First-principles data

According to DFT (r2SCAN), C2La2S [C2/c, #15] has a CIELAB lightness L* of 67, an a* of 7, a b* of 45 and a C* of 46.